First-principles data

HfCp(NMe2)3 adsorbed on hydroxylated hexagonal La2O3(0001), with 10.0 OH per nm², coverage 0.83 per nm², intact
functional: ωB97M-V//r²SCAN+rVV10
remark: not checked against measurements; one of several forms of this termination; the surface is metastable, as it has a lower form
E_slab+ads − E_slab − E_ads,free: -1.43 eV

atomic F adsorbed on TiN(111), with a full layer of F in the places of the next N, coverage 1.08 per nm²
functional: vdW-DF2
remark: not checked against measurements; an idealized termination; a bond of the surface opens
E_slab+ads − E_slab − E_ads,free: -3.88 eV
adsorption energy E_ads, with ½ E(F2) as the adsorbate reference: -2.96 eV

B(OiPr)3 adsorbed on bare Cu(111), coverage 0.67 per nm², intact
functional: r²SCAN+rVV10
remark: this method missed its lab check
E_slab+ads − E_slab − E_ads,free: -1.07 eV

Hf(OiPr)4 adsorbed on Si(100)-(2×1), with one H on each dimer atom, coverage 0.42 per nm², intact
functional: rev-vdW-DF2//r²SCAN+rVV10
remark: not checked against measurements; counts from the monomer, though the vapour can be largely dimers
E_slab+ads − E_slab − E_ads,free: -0.73 eV

Pt(MeCp)Me3 adsorbed on fluorinated monoclinic ZrO2(-111), with 18.0 F per nm², coverage 0.75 per nm², intact
functional: rev-vdW-DF2//r²SCAN+rVV10
remark: not checked against measurements; the surface is metastable, as it has a lower form; a bond of the surface opens
E_slab+ads − E_slab − E_ads,free: -0.58 eV

NH3 adsorbed on hydroxylated α-Al2O3(0001), with 5.1 terminal OH and 5.1 bridging OH per nm², coverage 0.73 per nm², intact
functional: RPBE-D3//r²SCAN+rVV10
remark: not checked against measurements; at best metastable, as a reacted form is lower in r2SCAN+rVV10; a bond of the surface opens
E_slab+ads − E_slab − E_ads,free: -1.03 eV

ReF6 on α-cristobalite SiO2(101) with 4.9 single silanols per nm², coverage 0.61 per nm², intact
functional: ωB97M-V//r²SCAN+rVV10
remark: the same calculation in r2SCAN+rVV10 missed its lab check
E_slab+ads − E_slab − E_ads,free: -0.37 eV

Pt(MeCp)Me3 adsorbed on bare monoclinic HfO2(-111), coverage 0.76 per nm², intact
functional: RPBE-D3//r²SCAN+rVV10
remark: not checked against measurements
E_slab+ads − E_slab − E_ads,free: -0.96 eV

HfCp2Cl2 adsorbed on bare Mo(110), coverage 0.89 per nm², intact
functional: r²SCAN+rVV10
remark: this method missed its lab check; at best metastable, as a reacted form is lower in r2SCAN+rVV10
E_slab+ads − E_slab − E_ads,free: -2.44 eV

CH3 adsorbed on the (111) face of rhodium with an existing adlayer of 1.3 acac/nm², 1.57 nm² cell, acac: acetylacetonate
functional: optB88-vdW//rev-vdW-DF2
remark: the same calculation in rev-vdW-DF2 missed its lab check on clean surfaces
chemisorption or physisorption energy (negative if bound): -1.95 eV

adsorbed AlCl3 on clean AlN(10-10), coverage 1.08 per nm², intact
functional: rev-vdW-DF2//r²SCAN+rVV10
remark: not checked against measurements; counts from the monomer, though the vapour can be largely dimers; at best metastable, as a reacted form is lower in r2SCAN+rVV10
E_slab+ads − E_slab − E_ads,free: -3.97 eV

WCl6 adsorbed on Ru(0001) precovered with 1 ML H in fcc hollows, coverage 0.99 per nm², intact
functional: rev-vdW-DF2
remark: not checked against measurements
E_slab+ads − E_slab − E_ads,free: -0.66 eV

Pt(MeCp)Me3 adsorbed on a free monolayer of MoS2, with one top S in 16 missing, coverage 0.72 per nm², intact
functional: ωB97M-V//r²SCAN+rVV10
remark: not checked against measurements; a bond of the surface opens
E_slab+ads − E_slab − E_ads,free: -0.80 eV

1,3-dimethylimidazol-2-ylidene adsorbed on amorphous Si3N4 with 4.3 NH2 and 4.3 NH per nm², coverage 0.86 per nm², intact
functional: r²SCAN+rVV10
remark: not checked against measurements; one small patch, and a learned potential made the glass; the surface is metastable, as it has a lower form
E_slab+ads − E_slab − E_ads,free: -0.90 eV

MoO2Cl/MoSi2(10-11) (hexagonal phase, Si termination)
functional: optB88-vdW//rev-vdW-DF2
remark: the same calculation in rev-vdW-DF2 missed its lab check
chemisorption or physisorption energy (negative if bound): -4.78 eV
energy of formation from Mo(s), HCl(g), H2O(g) and H2(g): -3.31 eV

SiH3OH adsorbed on Si-terminated tetragonal WSi2(112)
functional: RPBE//rev-vdW-DF2
remark: the same calculation in rev-vdW-DF2 missed its lab check
chemisorption or physisorption energy (negative if bound): 0.00 eV
formation energy taking H2O(g), SiH4(g) and H2(g) as reference states: -0.50 eV

tmeda adsorbed on Al/Ni-terminated NiAl(110), tmeda: tetramethylethylenediamine
functional: r²SCAN+rVV10//rev-vdW-DF2
remark: the same calculation in rev-vdW-DF2 missed its lab check
chemisorption or physisorption energy (negative if bound): -1.57 eV
formation energy taking CH4(g), NH3(g) and H2(g) as reference states: 4.92 eV

WF6 on the bare (111) surface of bixbyite In2O3, coverage 0.56 per nm², intact
functional: r²SCAN+rVV10
remark: not checked against measurements; at best metastable, as a reacted form is lower in r2SCAN+rVV10
E_slab+ads − E_slab − E_ads,free: -2.04 eV

BCl3 adsorbed on bare Ge(100), with buckled dimers (p(2×2)), coverage 0.78 per nm², intact
functional: r²SCAN+rVV10
remark: this method missed its lab check; partly dissociated, with a bond stretched by over 18%; at best metastable, as a reacted form is lower in r2SCAN+rVV10
E_slab+ads − E_slab − E_ads,free: -0.99 eV

MeOH adsorbed on GaN(0001), with NH2 on three in four of the top Ga atoms and NH3 on the rest, coverage 0.95 per nm², intact
functional: r²SCAN+rVV10
remark: not checked against measurements; the slab has an unscreened polarization field
E_slab+ads − E_slab − E_ads,free: -0.44 eV

H2S adsorbed on GaAs(100)-(2×2), ending in As-S pairs, coverage 0.78 per nm², intact
functional: RPBE-D3//r²SCAN+rVV10
remark: not checked against measurements
E_slab+ads − E_slab − E_ads,free: -0.37 eV

WF6/OH:4H-SiC(0001), with each top-layer Si bonded to a single OH, coverage 1.02 per nm², intact
functional: HSE06-D3//r²SCAN+rVV10
remark: not checked against measurements; an idealized termination
E_slab+ads − E_slab − E_ads,free: -0.33 eV

MoO2Cl2 adsorbate on a bare m-WO3(001) slab, coverage 0.92 per nm², intact
functional: HSE06-D3//r²SCAN+rVV10
remark: not checked against measurements
E_slab+ads − E_slab − E_ads,free: -1.00 eV

CO2/H/Si0.5Ge0.5(100)-(2×1) with 1 ML H, i.e. one H per surface dimer atom, coverage 0.82 per nm², intact
functional: RPBE-D3//r²SCAN+rVV10
remark: not checked against measurements; one random arrangement of the alloy
E_slab+ads − E_slab − E_ads,free: -0.16 eV

adsorption system of SiH4 on hydroxylated TiO2(001) (anatase), 4.7 terminal OH nm^-2, coverage 0.78 per nm², intact
functional: rev-vdW-DF2//r²SCAN+rVV10
remark: not checked against measurements; the real surface's reconstruction is left out
E_slab+ads − E_slab − E_ads,free: -0.22 eV

cyclo[C(CH2CH3)CH2CH2CH2CH] adsorbed on Al-terminated RuAl(100)
functional: r²SCAN+rVV10//rev-vdW-DF2
remark: the same calculation in rev-vdW-DF2 missed its lab check
chemisorption or physisorption energy (negative if bound): -0.81 eV
formation energy referenced to gas-phase CH4 and H2: 5.85 eV

Al(CH3CH(CH2)CH3)2(CH2CHCH2) adsorbed on Al/Ir-terminated IrAl(110)
functional: r²SCAN+rVV10//rev-vdW-DF2
remark: the same calculation in rev-vdW-DF2 missed its lab check; a pose with a barely broken bond is lower; some starts fell apart, so it may be short-lived
chemisorption or physisorption energy (negative if bound): -3.27 eV
formation energy, ΔE_form, using solid Al, CH4 gas and H2 gas as references: 6.18 eV

SiCl2F2 adsorbed on the Si-terminated NbSi2(10-12) surface
functional: RPBE//rev-vdW-DF2
remark: the same calculation in rev-vdW-DF2 missed its lab check
chemisorption or physisorption energy (negative if bound): 0.17 eV
ΔE_f [HF(g)/SiH4(g)/HCl(g)/H2(g) reference]: -3.51 eV

NiCp2 adsorbed on bare NiSi(010), in the setting Pnma, whose b is the shortest axis, coverage 0.89 per nm², intact
functional: rev-vdW-DF2
remark: not checked against measurements; partly dissociated, with a bond stretched by over 18%; the thin slab distorts; the surface is metastable, as it has a lower form
E_slab+ads − E_slab − E_ads,free: -2.13 eV

CF4 adsorbed on fluorinated wurtzite ZnO(10-10), with 11.9 F per nm², coverage 0.75 per nm², intact
functional: HSE06-D3//r²SCAN+rVV10
remark: not checked against measurements; the surface is metastable, as it has a lower form
E_slab+ads − E_slab − E_ads,free: -0.19 eV

CHF3 adsorbed on bare β-Ga2O3(010), coverage 0.73 per nm², intact
functional: ωB97M-V//r²SCAN+rVV10
remark: not checked against measurements; the surface is metastable, as it has a lower form
E_slab+ads − E_slab − E_ads,free: -0.67 eV